{"compound": "Ir(C2H4)2(acac)* → Ir(C2H4)2* + acac* on Ir(100)", "system": "acac: acetylacetonate", "method": "harmonic transition-state theory on RPBE//rev-vdW-DF2", "remark": "a bond is so stretched that an adsorbate may be little more than its pieces; it probably has a faster way to split; DFT didn't follow the whole path", "log10 of the reverse reaction rate per site in s⁻¹ at unit coverages and 300 °C": -0.7}
{"compound": "reaction Si2H6* → SiH3SiH2* + H* on Co/Si-terminated CoSi(100) precovered with 1.9 (EtCp) per nm²", "system": "surface cell area 1.56 nm²", "method": "harmonic transition-state theory on RPBE//rev-vdW-DF2", "log10 of the reverse reaction rate per site in s⁻¹ at unit coverages and 300 °C": 7.5, "base-10 logarithm of the reaction probability per incident gas molecule at 300 °C, if not blocked by the layer": 0.0}
{"compound": "the reaction RuCl2(CO)3* + Si(CH3)3* → RuCl(CO)3* + SiCl(CH3)3* on Ru(0001)", "method": "harmonic transition-state theory on RPBE//rev-vdW-DF2", "remark": "a ligand is bound by another atom than usual; an earlier saddle may be higher", "log10 of the reverse reaction rate per site in s⁻¹ at unit coverages and 300 °C": -2.3}
{"compound": "WSi2(112) surface reaction SiHCl3* → SiCl3* + H* (tetragonal structure, Si-terminated slab, 14.5 at./nm² of preadsorbed Si)", "system": "surface cell area 1.24 nm²", "method": "harmonic transition-state theory on RPBE//rev-vdW-DF2", "remark": "the surface itself rearranges; the search may have missed a lower arrangement of the layer", "log10 of the reverse reaction rate per site in s⁻¹ at unit coverages and 300 °C": -4.8}
{"compound": "reaction SiH3CH3* → CH3* + SiH3* on Ru/Si-terminated CsCl-type RuSi(110) precovered with 7.2 Cl per nm²", "system": "surface cell area 0.97 nm²", "method": "harmonic transition-state theory on optB88-vdW//rev-vdW-DF2", "remark": "the same calculation in rev-vdW-DF2 missed its lab check on clean surfaces' barriers; the surface itself rearranges; the layer rearranges into a higher form than its reference, and a lower one may exist; the barrier may be too high, as the path starts above the reactants' lowest state", "log10 of the reverse reaction rate per site in s⁻¹ at unit coverages and 300 °C": 2.8}
{"compound": "reaction Al(C2H5)(MeCp)* → Al(C2H5)* + (MeCp)* on Al-terminated D023-ZrAl3(110)", "method": "harmonic transition-state theory on r²SCAN+rVV10//rev-vdW-DF2", "remark": "the same calculation in rev-vdW-DF2 missed its lab check on barriers; no saddle, as the path falls straight to the products", "log10 of the reverse reaction rate per site in s⁻¹ at unit coverages and 300 °C": 9.4}
{"compound": "loss of one O atom from adsorbed HCHO to the Si/Ti-terminated Ti5Si3(0001) surface, leaving CH2* and O*", "method": "harmonic transition-state theory on r²SCAN+rVV10//rev-vdW-DF2", "remark": "the same calculation in rev-vdW-DF2 missed its lab check on barriers; run without spin, with rev-vdW-DF2's change with spin added; the program warned about an electronic state; an adsorbed atom has sunk below the surface", "log10 of the reverse reaction rate per site in s⁻¹ at unit coverages and 300 °C": -17.9}
{"compound": "AlH(acac)* → AlH* + acac* on Pt(111)", "system": "acac: acetylacetonate", "method": "harmonic transition-state theory on optB88-vdW//rev-vdW-DF2", "remark": "the same calculation in rev-vdW-DF2 missed its lab check on barriers; DFT didn't follow the whole path", "log10 of the reverse reaction rate per site in s⁻¹ at unit coverages and 300 °C": 12.9}
{"compound": "surface reaction Mo(PF3)6_ads → Mo(PF3)5_ads + PF3_ads on Mo(110) with an I precoverage of 3.4 × 10¹⁴ atoms/cm²", "system": "surface cell area 1.75 nm²", "method": "harmonic transition-state theory on rev-vdW-DF2", "remark": "this method missed its lab check on clean surfaces' barriers; an adsorbed state may be short-lived; the barrier may be too high, as the path starts above the reactants' lowest state; only an estimate, as no saddle converged", "log10 of the reverse reaction rate per site in s⁻¹ at unit coverages and 300 °C": -17.3}
{"compound": "AlH(CH3)2* dissociation to Al(CH3)2* and H* on the Al/Rh-terminated RhAl(110) surface at a preadsorbed Cl coverage of 5.9 nm⁻²", "system": "surface cell area 1.01 nm²", "method": "harmonic transition-state theory on RPBE//rev-vdW-DF2", "remark": "the layer rearranges into a higher form than its reference, and a lower one may exist", "log10 of the reverse reaction rate per site in s⁻¹ at unit coverages and 300 °C": 12.4, "base-10 logarithm of the reaction probability per incident gas molecule at 300 °C, if not blocked by the layer": 0.0}
{"compound": "reaction Cu(dmap)2* → Cu(dmap)* + dmap* on Al-terminated θ-CuAl2(001)", "system": "dmap: 1-dimethylamino-2-propoxide", "method": "harmonic transition-state theory on RPBE//rev-vdW-DF2", "log10 of the reverse reaction rate per site in s⁻¹ at unit coverages and 300 °C": 2.6}
{"compound": "the reaction Rh(EtCp)(cod)* → Rh(cyclo[C(CHCH3)CHCHCHCH])(cod)* + H* on Rh(100)", "system": "cod: 1,5-cyclooctadiene", "method": "harmonic transition-state theory on RPBE//rev-vdW-DF2", "remark": "an adsorbate's ring lies on the surface, and has nearly left its metal", "log10 of the reverse reaction rate per site in s⁻¹ at unit coverages and 300 °C": 5.6}
{"compound": "the reaction Al(iPr-amd)(CH3)2* → Al(CH3)2* + iPr-amd* on Al/Cu-terminated η2-CuAl(001) (axes b < c < a)", "system": "iPr-amd: N,N'-diisopropylacetamidinate", "method": "harmonic transition-state theory on RPBE//rev-vdW-DF2", "log10 of the reverse reaction rate per site in s⁻¹ at unit coverages and 300 °C": 2.2, "log10 of the fraction of gas-phase collisions with the surface that lead to reaction at 300 °C": -19.1}
{"compound": "reaction SiBr* + H* → HBr* + Si* on Si/Ti-terminated C54-TiSi2(131) (axes a < b < c)", "method": "harmonic transition-state theory on r²SCAN+rVV10//rev-vdW-DF2", "remark": "the same calculation in rev-vdW-DF2 missed its lab check on barriers; the saddle is mainly another motion than the bond's breaking", "log10 of the reverse reaction rate per site in s⁻¹ at unit coverages and 300 °C": 12.1}
{"compound": "MoSi2(110) surface step SiClF3(a) → SiClF2(a) + F(a) (tetragonal phase, Mo/Si-terminated)", "method": "harmonic transition-state theory on RPBE//rev-vdW-DF2", "remark": "DFT didn't follow the whole path", "log10 of the reverse reaction rate per site in s⁻¹ at unit coverages and 300 °C": 1.8, "log10 of the fraction of gas-phase collisions with the surface that lead to reaction at 300 °C": -12.3}
{"compound": "reaction SiH2I2* → SiHI2* + H* on Si-terminated IrSi(011) (axes b < a < c) precovered with 4.4 PF3 per nm²", "system": "surface cell area 1.57 nm²", "method": "harmonic transition-state theory on optB88-vdW//rev-vdW-DF2", "remark": "the same calculation in rev-vdW-DF2 missed its lab check on clean surfaces' barriers; an adsorbed state may be short-lived; the barrier may be too low, as DFT didn't follow the whole path", "log10 of the reverse reaction rate per site in s⁻¹ at unit coverages and 300 °C": 2.2}
{"compound": "SiCl2(ads) → SiCl(ads) + Cl(ads) on CoSi2(111) (Si termination, O precoverage 10.8 nm⁻²)", "system": "surface cell area 1.12 nm²", "method": "harmonic transition-state theory on RPBE//rev-vdW-DF2", "remark": "the surface itself rearranges; the layer rearranges into a lower form than its reference; an adsorbed state may be short-lived; the layer has a lower arrangement that the search missed; may include a further rebuilding of the surface; only an estimate, as no saddle converged; may be too fast, as any rise to the separated fragments isn't counted", "log10 of the reverse reaction rate per site in s⁻¹ at unit coverages and 300 °C": 1.2}
{"compound": "surface step H2* → 2 H* over Al-terminated RuAl(100) carrying 5.6 I per nm²", "system": "surface cell area 1.07 nm²", "method": "harmonic transition-state theory on RPBE//rev-vdW-DF2", "log10 of the reverse reaction rate per site in s⁻¹ at unit coverages and 300 °C": 2.8, "base-10 logarithm of the reaction probability per incident gas molecule at 300 °C, if not blocked by the layer": -11.8}
{"compound": "reaction Ni(iPr-amd)2* → Ni(iPr-amd)* + iPr-amd* on Al-terminated NiAl(100)", "system": "iPr-amd: N,N'-diisopropylacetamidinate", "method": "harmonic transition-state theory on RPBE//rev-vdW-DF2", "remark": "the path may rise further; only an estimate, as no saddle converged", "log10 of the reverse reaction rate per site in s⁻¹ at unit coverages and 300 °C": -29.9, "log10 of the fraction of gas-phase collisions with the surface that lead to reaction at 300 °C": -17.4}
{"compound": "the reaction Mo(N(CH3)2)4(NH3)* → Mo(N(CH3)2)4* + NH3* on Mo/N-terminated β-Mo2N(001)", "method": "harmonic transition-state theory on rev-vdW-DF2", "remark": "this method missed its lab check on barriers; the program warned about an electronic state; the barrier may be far too high, as the path may not begin at the reactant's lowest pose; no saddle, as the path falls straight to the products; further bonds break past the saddle", "log10 of the reverse reaction rate per site in s⁻¹ at unit coverages and 300 °C": 0.9}
{"compound": "the reaction Hf(NH2)Cp2* → HfCp2(NH)* + H* on Hf/N-terminated HfN(100)", "method": "harmonic transition-state theory on r²SCAN+rVV10//rev-vdW-DF2", "remark": "the same calculation in rev-vdW-DF2 missed its lab check on barriers; an adsorbate's ring lies on the surface, and has nearly left its metal", "log10 of the reverse reaction rate per site in s⁻¹ at unit coverages and 300 °C": -2.6}
{"compound": "reaction Rh(cyclo[CCHCHCHCH])* → Rh* + cyclo[CCHCHCHCH]* on Si-terminated MnP-type RhSi(011) (axes b < a < c) precovered with 15.2 Si per nm²", "system": "surface cell area 1.58 nm²", "method": "harmonic transition-state theory on RPBE//rev-vdW-DF2", "remark": "the saddle has no imaginary mode on a rigid slab; the surface itself rearranges", "log10 of the reverse reaction rate per site in s⁻¹ at unit coverages and 300 °C": 4.1}
{"compound": "SiH3Cl(ads) → SiH3(ads) + Cl(ads) on Mo3Si(110) (Si termination, I precoverage 5.9 nm⁻²)", "system": "surface cell area 1.35 nm²", "method": "harmonic transition-state theory on optB88-vdW//rev-vdW-DF2", "remark": "the same calculation in rev-vdW-DF2 missed its lab check on clean surfaces' barriers; an adsorbed state may be short-lived", "log10 of the reverse reaction rate per site in s⁻¹ at unit coverages and 300 °C": 10.8}
{"compound": "the reaction cyclo[CH(SiI)CHCHCHCH]* → (Cp)* + SiI* on Si-terminated Mo5Si3(110)", "method": "harmonic transition-state theory on RPBE//rev-vdW-DF2", "remark": "the barrier may be far too high, as the path may not begin at the reactant's lowest pose", "log10 of the reverse reaction rate per site in s⁻¹ at unit coverages and 300 °C": 9.1}